{"compound": "alpha-Al2O3", "system": "Pt interstitial, M_tot = 1 μ_B at q = -1, M_tot = 0 μ_B at q = -2, metastable state at q = -2", "method": "hybrid DFT (HSE06)", "remark": "one charge is never the lowest (negative U); such values missed their lab check", "emission width at 0 K (hole capture at charge -2) [eV]": 0.58}
{"compound": "aluminum nitride (AlN)", "system": "O-for-N substitution, spin-polarized, total moment 1 μB at charge state 0 and 0 μB at charge state -1", "method": "DFT (r2SCAN)", "remark": "one charge is never the lowest (negative U); one vibration describes it poorly; such values missed their lab check", "Huang Rhys factor (charge 0, from the geometry of charge -1)": 37, "effective phonon energy (charge 0, along the 0/-1 configuration coordinate) [meV]": 38, "effective phonon energy (charge -1, along the 0/-1 configuration coordinate) [meV]": 38, "emission width at 0 K (hole capture at charge -1) [eV]": 0.56}
{"compound": "excess Au atom in non-crystalline SiO2", "system": "average of the lowest-energy sites of the cells", "method": "DFT (r2SCAN)", "remark": "not checked against measurements; a learned potential made the glass; inside a band", "transition level above valence band (+2/+1) [eV]": -0.68}
{"compound": "reaction Ir(EtCp)(cod)* → Ir(cyclo[CCH2CH2CHCHCH2CH2CH])(EtCp)* + H* on Ir(211) precovered with 7.7 CO per nm²", "system": "1.82 nm² cell, cod: 1,5-cyclooctadiene", "method": "harmonic transition-state theory on RPBE//rev-vdW-DF2", "remark": "the barrier may be too high, as the path starts above the reactants' lowest state; may be too fast, as any rise to the separated fragments isn't counted; the reactant is unbound in this method, so this means little", "log10 of the forward rate constant in s⁻¹ (200 °C)": -17.1, "log10 of the forward rate constant in s⁻¹ (300 °C)": -11.9, "log10 of the forward rate constant in s⁻¹ (400 °C)": -8.3}
{"compound": "V_O–S complex near the a-Al2O3/a-InGaZnO4 interface", "system": "a-Al2O3 side of interface 1, d = 0.6 Å", "method": "HISS", "remark": "one site in one model; the passivant doesn't stay bonded at the defect; includes a wider rearrangement of the stack; an unsure charge correction; its depth differs with its charge; the same calculation in HSE06 missed its lab check", "transition level above valence band of amorphous InGaZnO4 (+6/+4) [eV]": 1.76}
{"compound": "amorphous In-Zn mixed oxide with a molar In-to-Zn ratio of 1:3", "system": "O atom (of those within 4 Å) whose 1s level changes most at an O vacancy holding one H (charge -1; with two electrons trapped on metals)", "method": "LAK on r2SCAN geometries", "remark": "such values missed their lab check; a learned potential made the glass; most sites may ionize in a larger cell; some sites aren't minima in HSE06; some sites include a lasting rearrangement of the glass; most sites are probably less stable than at charge +1", "size of the quadrupole coupling C_Q of ¹⁷O (mean over the 3 sites where it's bonded to 1 In and 3 Zn) [MHz]": 2.42, "size of the quadrupole coupling C_Q of ¹⁷O (mean over the 3 sites where it's bonded to 3 Zn) [MHz]": 3.73, "size of the quadrupole coupling C_Q of ¹⁷O (mean over the 5 sites where it's bonded to 4 Zn) [MHz]": 2.34}
{"compound": "adsorbate-free W(110)", "system": "C atom (bonded to 3 H and Pt, and to W of the surface) of intact adsorbed Pt(MeCp)Me3, 0.88 nm⁻² coverage", "method": "PBEsol ΔSCF on r2SCAN+rVV10 geometries", "remark": "not checked against measurements; partly dissociated, with a bond stretched by over 18%; at best metastable, as a reacted form is lower", "core-level C 1s binding-energy shift (relative to C bonded to 3 H and Pt in gaseous Pt(MeCp)Me3, after adding the adsorbate-free surface's work function) [eV]": -0.79}
{"compound": "amorphous 1:3:6 indium-gallium-zinc oxide", "system": "In atom (bonded to 5 O; 3.23 Å from the defect) at interstitial H (charge -1; as H on metal; nearest metals Zn at 1.6 Å, Zn at 1.8 Å, Ga at 2.5 Å, Zn at 3.1 Å and In at 3.2 Å)", "method": "LAK on r2SCAN geometries", "remark": "such values missed their lab check, which had only other elements; a learned potential made the glass; usually not the lowest form at this charge", "quadrupole coupling C_Q of ¹¹⁵In [MHz]": 213}
{"compound": "gallium nitride (GaN)", "system": "complex of a F-for-N substitution and a Be-for-Ga substitution, lowest-energy structure taken separately for each charge", "method": "hybrid DFT (HSE06)", "remark": "a charge isn't stable at this strain; not checked against measurements", "change in formation energy at +2% biaxial strain in the (001) plane (charge -1, Fermi level at the valence band top) [meV]": -78}
{"compound": "amorphous Ga-Zn mixed oxide with a molar Ga-to-Zn ratio of 5:1", "system": "Ga atom (bonded to 4 O at 1.81 to 1.91 Å), defect-free, melt-quenched sample 6", "method": "r2SCAN with semicore states", "remark": "such values missed their lab check; a learned potential made the glass", "quadrupole coupling C_Q of ⁷¹Ga [MHz]": 29.2}
{"compound": "P_Si substitutional defect at the coincidence-site interface of B20-type CoSi(001) and N-terminated TiN(111)", "system": "preferred site, area per solute 1.15 nm², surface cell ratio 6:15, relative rotation 0°, residual TiN strain 1.5% / -2.4%", "method": "DFT (r2SCAN)", "remark": "an idealized interface, with no sites tried inside the TiN; r2SCAN probably overstates its magnetism; may not be fully relaxed; the host has moments that may be an artifact; the interface was relaxed in a higher electronic state", "shortest P-Co distance from the solute [Å]": 2.16, "shortest P-Si distance from the solute [Å]": 2.53, "shortest P-N distance from the solute [Å]": 2.93, "Bader charge of the P solute [e]": -0.37, "Voronoi volume of the P solute [Å³]": 11.0}
{"compound": "SiO2(101) (α-cristobalite, 4.9 single silanols/nm²)", "system": "band of the Si-O stretch of OH bonded to Si (mixed with the bend of OH bonded to Si; motion of the slab's own bonds; the lower in wavenumber of 2 such; 2 modes per cell) at the reacting site before the step B-O-H* + HfCl4 → B-O-HfCl3* + HCl (earlier: BCl3 binds at O-H and loses Cl as HCl, then H2O replaces the grafted group's Cl with OH, releasing HCl (twice)), 1.6 nm² per periodic cell", "method": "DFT (PBEsol)", "mean length of the stretching bonds [Å]": 1.636}
{"compound": "B(OH)2-OSi(OH)3 + F⁻ reaction in water (B-O cleavage, borosilicate glass cluster model)", "system": "6 additional explicit water molecules, 1 M etchant, associative mechanism", "method": "LC-ωPBE-D3(BJ)/SMD//B3LYP-D4", "remark": "this method missed its lab check", "Gibbs energy of the reactant complex relative to the separated reactants (25 °C) [kJ/mol]": 4.5, "Gibbs energy of the first transition state relative to the separated reactants (B-F forms, 25 °C) [kJ/mol]": 32.7, "Gibbs energy of the intermediate relative to the separated reactants (adduct, 25 °C) [kJ/mol]": -3.3, "Gibbs energy of the second transition state relative to the separated reactants (B-O breaks, 25 °C) [kJ/mol]": 55.7, "Gibbs energy of the product complex relative to the separated reactants (25 °C) [kJ/mol]": 1.0}
{"compound": "amorphous 1:1:2 indium-gallium-zinc oxide", "system": "Zn atom (neighbours O at 1.89, 1.98, 2.04 and 2.07 Å; nearest metal Ga at 2.70 Å; 3.66 Å from the defect) at an O vacancy (charge +2; the missing O was bonded to 2 In and 1 Ga; nearest metals In at 2.3 Å, In at 2.3 Å, Ga at 3.2 Å, Ga at 3.3 Å and Ga at 3.3 Å)", "method": "r2SCAN ΔSCF", "remark": "not checked against measurements; a learned potential made the glass; includes a lasting rearrangement of the glass; without the cell's charged background, about 0.2 eV higher per unit of positive charge", "core-level Zn 2p binding-energy shift (relative to its element's mean in the defect-free film) [eV]": -0.14}
{"compound": "InSb:Sn (F-43m, N_Sn = 4.5×10²⁰ cm⁻³, 3.12% of Sb sites)", "system": "ordered neutral dopants, r2SCAN+rVV10 lattice parameters of the pristine host, spin-orbit coupling neglected", "method": "DFT (r2SCAN)", "remark": "not checked against measurements", "Fermi level below the valence band edge (undoped host with as many holes in rigid bands) [eV]": 0.200, "density of states at the Fermi level (undoped host with as many holes in rigid bands) [per eV per cm³]": 3.6e+21}
{"compound": "diamond (C)", "system": "substitutional La, electrically neutral, paramagnetic with 1 unpaired e⁻", "method": "DFT (r2SCAN)", "remark": "rough, as its electronic state depends on the k-points", "displacement of La from the lattice site [Å]": 0.21}
{"compound": "tetragonal niobium nitride (Nb4N3)", "space_group": "No. 139", "system": "Mg impurity, chemical-potential range limited by precipitation of the pure elements or by vacancies forming spontaneously, without other compounds as competing phases", "method": "optB86b-vdW on r2SCAN geometries", "remark": "the same calculation in r2SCAN missed its lab check", "equilibrium activation energy of diffusion by Nb vacancies, from its most stable site (Nb-rich) [eV]": 5.39, "equilibrium activation energy of diffusion by Nb vacancies, from its most stable site (N-rich) [eV]": 3.38}
{"compound": "N_O defect near the interface between amorphous SiO2 and the amorphous InGaZnO4 beneath it", "system": "z = 0.3 Å into a-SiO2 (z = 0 at interface 1), bonding neighbors: 1 In, 1 Si, 1 Zn", "method": "hybrid DFT (HSE06)", "remark": "one site in one model", "net spin moment (charge state +2) [μB]": 1, "length of the N atom's shortest bond, to O (charge state +2) [Å]": 1.306, "intrinsic atomic orbital (IAO) charge of the N atom (charge state +2) [e]": -0.50, "largest Hirshfeld spin of one atom, on O (charge state +2) [μB]": 0.46}
{"compound": "the gas-phase ligand exchange WOCl4 + GeH4 → WH(O)Cl3 + GeH3Cl", "method": "r2SCAN-D4//ωB97X-D3(BJ)", "remark": "not checked against measurements; part of the path wasn't followed, so the barrier may be higher", "activation enthalpy at 298 K (from separated reactants, singlet path) [kJ/mol]": 96.7}
{"compound": "bare buckled-dimer Si(100), p(2×2) cell, following nitrogen adsorption to 6.8 × 10¹⁴ cm⁻²", "system": "1.18 nm² slab cell", "method": "r2SCAN+rVV10", "remark": "a rebuilt layer, which a real surface needn't reach", "mean Bader charge (added N bonded to 3 Si) [e]": -2.34, "mean N-Si bond length (added N bonded to 3 Si) [Å]": 1.766}
{"compound": "rutile TiO2", "space_group": "No. 136", "system": "Ru-for-Ti substitution, spin-polarized, total moment 2 μB at charge state 0 and 1 μB at charge state -1", "method": "DD-r2SCAN", "remark": "depends on the cell's size; from an extrapolated curve; such barriers missed their lab check, and real ones can be far lower", "classical capture barrier from the configuration-coordinate curves (electron capture at charge 0) [eV]": 0.12}
{"compound": "cadmium telluride (CdTe)", "system": "Cr-for-Cd substitution, best-case growth conditions for incorporation, μ_Cr = 0 eV and μ_Cd = -0.23 eV with the elemental standard states as zero", "method": "r2SCAN+rVV10 with HSE06 band edges", "remark": "the defect may not keep this charge in a larger cell; not checked against measurements", "formation energy with Fermi level at valence band top (charge +2) [eV]": 1.01}
{"compound": "cubic tungsten nitride (WN)", "space_group": "No. 221", "system": "Fe-for-N substitution, chemical-potential range limited by precipitation of the pure elements or by vacancies forming spontaneously, without other compounds as competing phases", "method": "PBEsol on r2SCAN geometries", "remark": "not checked against measurements", "solution energy (W-rich, Fe from bulk Fe) [eV]": 1.57, "solution energy (N-rich, Fe from bulk Fe) [eV]": 2.66}
{"compound": "amorphous Ga-Zn oxide (Ga:Zn = 2:1)", "system": "Ga atom (bonded to 4 O; 3.91 Å from the defect) at interstitial H (charge -1; as a hydroxyl; nearest metals Ga at 2.4 Å, Zn at 2.4 Å, Zn at 2.5 Å, Ga at 3.0 Å and Ga at 3.4 Å)", "method": "DFT (r2SCAN)", "remark": "not checked against measurements; a learned potential made the glass; metals trap two of the electrons; includes a lasting rearrangement of the glass; without the cell's charged background, about 0.2 eV higher per unit of positive charge; with the core hole its sign may differ", "initial-state Ga 1s binding-energy shift (relative to its element's mean in the defect-free film) [eV]": -0.03, "initial-state Ga 1s binding-energy shift (relative to the same atom without the defect) [eV]": -0.29}
{"compound": "amorphous In-Ga oxide (In:Ga = 1:1)", "system": "In atom (bonded to 6 O at 2.04 to 2.39 Å), defect-free, quenched sample 7", "method": "r2SCAN with semicore states", "remark": "such values missed their lab check, which had only other elements; a learned potential made the glass", "quadrupole coupling C_Q of ¹¹⁵In [MHz]": 279}
{"compound": "amorphous In-Ga-Zn oxide (In:Ga:Zn = 5:1:6)", "system": "O atom (bonded to 4 In; 3.28 Å from the defect) at an O vacancy (charge 0; the missing O was bonded to 1 In and 3 Zn; nearest metals In at 1.8 Å, Zn at 1.9 Å, Zn at 2.1 Å, Zn at 2.7 Å and Zn at 3.7 Å)", "method": "HSE06 on r2SCAN geometries", "remark": "such values missed their lab check; a learned potential made the glass", "quadrupole coupling C_Q of ¹⁷O [MHz]": 2.94}
{"compound": "amorphous In-Ga mixed oxide with a molar In-to-Ga ratio of 2:1", "system": "O atom (bonded to 1 In and 2 Ga; 2.37 Å from the defect) at an O vacancy (charge +2; the missing O was bonded to 1 In and 2 Ga; nearest metals Ga at 2.1 Å, Ga at 2.2 Å, In at 2.3 Å, Ga at 3.2 Å and In at 3.5 Å)", "method": "DFT (r2SCAN)", "remark": "such values missed their lab check; a learned potential made the glass", "quadrupole coupling C_Q of ¹⁷O [MHz]": 6.03, "field-gradient asymmetry η": 0.54}
{"compound": "Mo diffusion in bulk hcp Ru", "method": "RPBE", "remark": "the same calculation in r2SCAN missed its lab check", "activation energy including any defect formation [eV]": 4.90}
{"compound": "polar orthorhombic (Pca21) HfO2 with Gd on 6.25% of the cation sites and compensating vacancies on 1.56% of the O sites", "system": "(001) film at 0% biaxial strain, one quasi-random Hf30Gd2O63 cell, uniform polarization reversal with the polar and spacer layers swapping roles", "method": "DFT (r2SCAN)", "remark": "not checked against measurements", "switching barrier [meV per formula unit]": 43.8, "energy of the reversed state relative to the start, with the dopants left in place [meV per formula unit]": 18.6, "spontaneous polarization (half the charge switched along c) [μC/cm²]": 46.8}
{"compound": "bare TiC(100)", "system": "ordered monolayer of the thiol C6H6S (R-SH → RS* + ½ H2, R = phenyl)", "method": "r2SCAN+rVV10 on rev-vdW-DF2 geometries", "remark": "this kind of calculation missed its lab check", "packing density with the lowest energy per molecule (out of 3.06, 3.57 and 4.29) [molecules/nm²]": 3.06}
{"compound": "α-quartz GeO2", "space_group": "P3121", "system": "Ti on Ge's site, charge +1, spin 1/2, about C1 symmetry, nucleus: Ge with 4 O at 1.73 to 1.76 Å, 4.22 Å from the atom with the most spin", "method": "hybrid DFT (HSE06)", "remark": "a lower, rearranged state exists", "quadrupole coupling eQVzz/h of ⁷³Ge [MHz]": -19.3, "field-gradient asymmetry η": 0.50, "net spin on the atom (in its Voronoi cell) [electrons]": -0.001, "net s spin on the atom (in its PAW sphere) [electrons]": -0.001, "net p spin on the atom (in its PAW sphere) [electrons]": -0.001, "net d spin on the atom (in its PAW sphere) [electrons]": 0.001}
{"compound": "BN", "space_group": "F-43m", "system": "Zn on B's site, charge +1, spin 1, about C3v symmetry, nucleus: N with 4 B at 1.56 to 1.57 Å, 2.39 Å from the atom with the most spin, mean of 6 alike", "method": "hybrid DFT (HSE06)", "isotropic ¹⁴N hyperfine coupling a [MHz]": 2.02, "axial ¹⁴N hyperfine coupling b (A∥ = a + 2b) [MHz]": 1.67, "quadrupole coupling eQVzz/h of ¹⁴N [MHz]": 0.36, "field-gradient asymmetry η": 0.05, "net spin on the atom (in its Voronoi cell) [electrons]": 0.053, "net s spin on the atom (in its PAW sphere) [electrons]": 0.002}